{"compound": "tetragonal AgRh₂Y₃", "space_group": "P4/mmm, no. 123", "system": "(110) facet, d_slab = 9.6 Å", "method": "PBEsol+DMFT", "calculated VBM–CBM gap [eV]": 0.00}
{"compound": "monoclinic Sc₆As₂SeS₃", "space_group": "C2, no. 5", "method": "r2SCAN", "mean atomic volume [Å³/atom]": 19.1}
{"compound": "orthorhombic AgCu₃RbFr₃", "space_group": "Fmmm, no. 69", "method": "HSE06", "calculated VBM–CBM gap [eV]": 0.00}
{"compound": "Rb2TeCl6", "space_group": "I4/m", "method": "r2SCAN", "average electron effective mass [m_e]": 0.61}
{"compound": "CaPdAlSi2", "space_group": "I-4m2", "system": "(100) surface, 8.1 Å film", "method": "N12", "surface energy γ [J m⁻²]": 1.36}
{"compound": "cubic Zn₄SeTe₃", "space_group": "P4̄3m, no. 215", "system": "antimony incorporated on the zinc sublattice, 1/16 substitution", "method": "r2SCAN", "lattice constant a [Å]": 6.054, "doped-site bond distance d_avg, averaged over the 4 nearest neighbours [Å]": 2.973, "atomic volume change ΔΩ/Ω_0 [%]": 2.504}
{"compound": "BaNiRuGe2", "space_group": "I-4m2", "method": "PBEsol", "mean atomic volume [Å³/atom]": 19.9}
{"compound": "tetragonal SnCd₂GeP₄", "space_group": "I4̄, no. 82", "system": "(100) facet, d_slab = 11.6 Å", "method": "PBEsol", "E_vac − E_CBM [eV]": 4.13}
{"compound": "orthorhombic MgCaBa₂Ge₂", "space_group": "Pmc2₁, no. 26", "method": "PBEsol", "ΔE_mix vs. Pnma BaCaGe and Pnma BaMgGe [meV per atom]": 6.387}
{"compound": "Hg2ZnO3", "space_group": "Cmc21", "system": "(100) surface, 10.5 Å film", "method": "HSE06", "calculated smallest direct gap [eV]": 1.453}
{"compound": "KHS", "space_group": "Pmc21", "method": "HSE06", "calculated smallest direct gap [eV]": 4.106}
{"compound": "monoclinic Al₆P₃As₂Sb", "space_group": "Cm, no. 8", "system": "neutral antisite arsenic on the phosphorus sublattice (site 2 of 3), 72-atom supercell, referenced to the pure elements", "method": "r2SCAN+SOC", "remark": "doubtful: it includes the strain energy of another functional's geometry", "E_f [eV]": 0.14}
{"compound": "In2Si2O7", "space_group": "Fd-3m", "system": "Fe substituting for In, 1 in 8", "method": "HSE06", "remark": "doubtful: it includes the strain energy of another functional's geometry", "energy of substitution [eV]": 0.09}
{"compound": "monoclinic MoZrPdSe₆", "space_group": "Cm, no. 8", "method": "r2SCAN+rVV10", "lattice constant a [Å]": 12.38, "unit cell dimension b [Å]": 3.415, "length of lattice vector c [Å]": 10.41}
{"compound": "tetragonal FeLiCl₄", "space_group": "I4̄, no. 82", "system": "(100) facet, d_slab = 5.6 Å", "method": "PBEsol", "total magnetic moment per atom [μ_B/atom]": 0.83}
{"compound": "B2 PdMn", "method": "r2SCAN", "electronic density of states near the Fermi level (within about 0.4 eV) [states/eV per atom]": 0.472, "maximum local spin moment [μB]": 4.286, "experiment": "PdMn (P4/mmm): ordered moment 4.4 μB (for Mn, neutron diffraction)"}
{"compound": "cubic RuRb₂I₆", "space_group": "Fm3̄m, no. 225", "system": "(111) facet, d_slab = 6.4 Å", "method": "WC", "remark": "doubtful: it includes the strain energy of another functional's geometry", "surface energy γ [J m⁻²]": 0.07}
{"compound": "orthorhombic TaCr₂MnO₈", "space_group": "Cmmm, no. 65", "system": "(010) facet, d_slab = 9.6 Å", "method": "PBEsol", "remark": "not the ground state", "work function Φ [eV]": 6.03}
{"compound": "hexagonal Zn₈Mg₁₂SrBa", "space_group": "P6̄m2, no. 187", "method": "HSEsol", "calculated VBM–CBM gap [eV]": 0.00}
{"compound": "AuCu2Zn", "space_group": "I-4m2", "method": "PBEsol", "mean atomic volume [Å³/atom]": 13.3}
{"compound": "cubic FeMn₂Ge", "space_group": "F4̄3m, no. 216", "system": "(110) facet, d_slab = 4.0 Å", "method": "HISS", "electronic density of states near the Fermi level (within about 0.2 eV) [states/eV per atom]": 0.229, "DOS spin polarization near E_F [%]": -9.38, "maximum local spin moment [μB]": 4.355}
{"compound": "TiMo7", "space_group": "P4/mmm", "system": "neutral Ti vacancy, 32-atom cell", "method": "HSE12s", "electronic density of states near the Fermi level (within about 0.4 eV) [states/eV per atom]": 0.545}
{"compound": "ZrNiBi", "space_group": "F-43m", "method": "PBEsol", "electronic density of states near the Fermi level (within about 0.2 eV) [states/eV per atom]": 0.644, "average Fermi velocity [10⁵ m/s]": 4.488}
{"compound": "monoclinic TiCsTe₂", "space_group": "C2/c, no. 15", "system": "neutral vacant titanium site, 32-atom supercell, referenced to the pure elements", "method": "PBEsol", "E_f [eV]": 1.78}
{"compound": "Cd3Zn2Se2Te3", "space_group": "Cm", "system": "In substituting for Cd (next to 4 Se), 1 in 9", "method": "PET-OMat-S+D3(BJ) (machine-learned potential)", "energy of substitution [eV]": 0.61}
{"compound": "orthorhombic AlIn₂P₃", "space_group": "C222₁, no. 20", "system": "neutral antisite phosphorus on the aluminum sublattice, 24-atom supercell, referenced to the pure elements", "method": "PET-OMAD-S (machine-learned potential)", "E_f [eV]": 2.53}
{"compound": "hexagonal NbZrN₂", "space_group": "P6₃mc, no. 186", "system": "hafnium incorporated on the zirconium sublattice, 25% Hf-doped", "method": "r2SCAN", "electronic density of states near the Fermi level (within about 0.4 eV) [states/eV per atom]": 0.355}
{"compound": "tetragonal NiLaSb₂", "space_group": "P4/nmm, no. 129", "system": "aluminum incorporated on the nickel sublattice, 25% Al-doped", "method": "r2SCAN", "lattice constant a [Å]": 4.388, "length of lattice vector c [Å]": 10.37, "doped-site bond distance d_avg, averaged over the 4 nearest neighbours [Å]": 2.685, "atomic volume change ΔΩ/Ω_0 [%]": 1.190}
{"compound": "monoclinic AgSr₂Ge₂", "space_group": "C2/m, no. 12", "method": "HISS", "electronic density of states near the Fermi level (within about 0.2 eV) [states/eV per atom]": 0.320}
{"compound": "tetragonal ZnCoHfSc", "space_group": "P4mm, no. 99", "method": "PET-OMat-S (machine-learned potential)", "Hill shear modulus [GPa]": 44.55, "E_Hill [GPa]": 116.2, "C11 [GPa]": 148.4, "C12 [GPa]": 68.09, "C13 [GPa]": 77.03, "C33 [GPa]": 149.1}
{"compound": "monoclinic Ga₅Ta₄Hf₆Ge", "space_group": "C2/m, no. 12", "system": "short dopant–dopant distance", "method": "PBEsol", "electronic density of states near the Fermi level (within about 0.4 eV) [states/eV per atom]": 0.462, "pairwise interaction energy ΔE_int (positive = repulsive) [eV]": 0.028}
{"compound": "monoclinic GaAlMgTe₄", "space_group": "C2, no. 5", "method": "HSE06", "mean atomic volume [Å³/atom]": 32.7}